When Sn2HgBi2(100) [P4/mbm] (8.6 Å thick film) is calculated with DFT (PBEsol), the computed band gap is 0.00 eV.